First-principles data

According to MACE-MPA-0 (machine-learned potential), orthorhombic ZrPtSi [Pnma] (remark: without LO-TO splitting) has a highest-frequency Γ mode without LO–TO splitting of 335 1/cm.
According to DFT (PBEsol), rhombohedral InGaSb$_{2}$ [R$\bar{3}$m] (remark: without LO-TO splitting) has a highest-frequency Γ mode without LO–TO splitting of 121 1/cm.